{"compound": "hexagonal HfB₂", "space_group": "P6/mmm, No. 191", "system": "interstitial Na diffusion", "method": "RPBE on r2SCAN geometries", "remark": "not checked against measurements; may not be converged with the cell's size", "transition-state solution energy of Na, highest saddle, vs. elemental bulk Na [eV]": 13.37}
{"compound": "hexagonal TaN", "space_group": "P6̄2m, No. 189", "system": "interstitial Mn diffusion", "method": "RPBE on r2SCAN geometries", "remark": "not checked against measurements; may not be converged with the cell's size; a lower path may be missing", "transition-state solution energy of Mn, highest saddle, vs. elemental bulk Mn [eV]": 7.94}
{"compound": "hexagonal TiB₂", "space_group": "P6/mmm, No. 191", "system": "interstitial Be diffusion", "method": "optB86b-vdW on r2SCAN geometries", "remark": "not checked against measurements; may not be converged with the cell's size", "transition-state solution energy of Be, highest saddle, vs. elemental bulk Be [eV]": 6.38}
{"compound": "Ti5Si3", "space_group": "P63/mcm", "system": "Cr migration by the interstitial mechanism", "method": "optB86b-vdW on r2SCAN geometries", "remark": "not checked against measurements", "transition-state solution energy of Cr, highest saddle, vs. elemental bulk Cr [eV]": 2.36}
{"compound": "hexagonal Hf", "space_group": "P6₃/mmc, No. 194", "system": "interstitial Ni diffusion", "method": "r²SCAN", "remark": "not checked against measurements; a lower path may be missing", "transition-state solution energy of Ni, highest saddle, vs. elemental bulk Ni [eV]": 1.52}
{"compound": "Ta", "space_group": "P42/mnm", "system": "Li migration by the interstitial mechanism", "method": "PBEsol on r2SCAN geometries", "remark": "not checked against measurements", "transition-state solution energy of Li, highest saddle, vs. elemental bulk Li [eV]": 3.78}
{"compound": "tetragonal WSi₂", "space_group": "I4/mmm, No. 139", "system": "interstitial Os diffusion", "method": "PBEsol on r2SCAN geometries", "remark": "not checked against measurements; may not be converged with the cell's size", "transition-state solution energy of Os, highest saddle, vs. elemental bulk Os [eV]": 9.11}
{"compound": "hexagonal ZrB₂", "space_group": "P6/mmm, No. 191", "system": "interstitial Ge diffusion", "method": "r²SCAN", "remark": "not checked against measurements; may not be converged with the cell's size", "transition-state solution energy of Ge, highest saddle, vs. elemental bulk Ge [eV]": 13.43}